DFT results

Task: estimate the DFT (r2SCAN) result for a Ga atom (with a share of the trapped electrons; neighbours O at 1.84, 1.94, 2.06 and 2.21 Å; nearest metal In at 2.69 Å; 1.7 Å from the defect) at an O vacancy holding one H (charge -1; as H on metal; the missing O was bonded to 3 In and 1 Ga; nearest metals Ga at 1.7 Å, In at 2.0 Å, In at 2.4 Å, In at 2.7 Å and In at 2.9 Å) in amorphous indium gallium oxide with an atomic In:Ga ratio of 1:1 (remark: such values missed their lab check; a learned potential made the glass; the structure isn't a minimum in HSE06; it may ionize in a larger cell; metals trap two of the electrons, and in HSE06 such forms are almost never as stable as charge +1).
Answer: quadrupole coupling C_Q of ⁷¹Ga 20.9 MHz and field-gradient asymmetry η 0.81

Task: estimate the DFT (r2SCAN) result for an O atom (neighbours In at 2.10 Å (which has 5 O), In at 2.12 Å (4 O), Zn at 2.18 Å (4 O), In at 2.27 Å (5 O); 2.89 Å from the defect) at an O vacancy (charge 0; the missing O was bonded to 3 In and 1 Zn; nearest metals In at 1.2 Å, In at 2.2 Å, In at 2.4 Å, Zn at 2.6 Å and In at 3.6 Å) in amorphous indium zinc oxide with an atomic In:Zn ratio of 2:1 (remark: not checked against measurements; a learned potential made the glass; it may ionize in a larger cell; with the core hole its sign may differ).
Answer: initial-state O 1s binding-energy shift (relative to its element's mean in the defect-free film) 0.59 eV and initial-state O 1s binding-energy shift (relative to the same atom without the defect) 0.58 eV